Simulation summary

With r²SCAN, we obtain for Zn2NiCu [P4/mmm] a phonon-limited basal-plane resistivity at 300 K of 6.260 μΩ-cm, a phonon resistivity ρph parallel to c at T = 300 K of 3.695 μΩ-cm, an EPC constant λ of 0.211 and an electron mean free path (EMFP) at 300 K of 18.86 nm.

With r²SCAN, we obtain for HgAg2GeS4 [I-42m] (-3% biaxial strain in the (001) plane, other dimensions held) an elastic strain energy of 17.99 meV per atom and a ⟨σ∥⟩ (tension positive) of -4.448 GPa.